Formula, Symmetry, Case, Method, Theoretical E_gap [eV], lab value
(110) F6 K2 Mg1 Mn1 surface, No. 12, 9.3 Å thick, DFT-PBE, 2.20, -
Bi1 Ga3 In1 P1 Sb2, No. 8, -, DFT-PBE, 0.00, -
(010) Al1 B1 N2 surface, No. 8, 8.1 Å thick, HSE06@PBE, 3.24, -
(001) tetragonal scheelite KO4I surface, -, 6.5 Å thick, DFT-PBE, 2.61, -
In3GaBi4, I-42m, -, r²SCAN+D3(BJ), 0.00, -
NaCl-type LaSb, -, -, DFT-PBEsol, 0.00, "band gap = 0 eV (NaCl type, a metal, no gap)"
Cs1 O6 W2, No. 227, -, DFT (LDA), 0.00, -
As1 B1, No. 194, "sheet, 2 ML", DFT-HSE06, 0.64, "bulk As1 B1 (zincblende, F-43m): band gap = 1.82 eV"